SrZnTeO$_{5}$ (C2/c) by DFT-r2SCAN (remark: elastically unstable) → elastic stiffness constant C$_{46}$ 37.7 GPa
MgPt4Zn8 (I4/mmm) by DFT-r2SCAN → real part of the dielectric constant at a wavelength of 633 nm -9.6, imaginary part of the dielectric constant at a wavelength of 633 nm 8.2
Ti$_{5}$Ge (P$\bar{6}$2m) by DFT-r2SCAN → volume per atom 16.5 Å^3/atom
Ca$_{2}$ScWO$_{6}$ (P2$_{1}$/c) by r2SCAN+U → elastic stiffness constant C$_{46}$ 4.8 GPa
Ba3CaIrO6 (R-3c) by DFT-r2SCAN → electron band mass 5.40 mₑ
VIrPd$_{2}$ (Amm2) by DFT-r2SCAN → average V Bader charge 1.34 e, average Ir Bader charge -0.63 e, average Pd Bader charge -0.35 e
LaHfPd$_{4}$Al$_{2}$ (P$\bar{6}$m2) by DFT-r2SCAN → La-5d N(E$_{F}$) per eV per La atom 1.12, La-4f N(E$_{F}$) per eV per La atom 0.095, Hf-5d N(E$_{F}$) per eV per Hf atom 0.99, Pd-4d N(E$_{F}$) per eV per Pd atom 0.19, Al-3p N(E$_{F}$) per eV per Al atom 0.76
CeNi(BO3)2 (R-3) by r2SCAN+U → formation energy -2.68 eV per atom